First-principles data

[DFT-HSE06] trigonal Hg2S3Se3Zn4 (P3m1, trigonal), +1% strain applied along the [0001] axis (remark: without LO-TO splitting): maximum zone-center phonon frequency (no LO-TO splitting) = 324 cm-1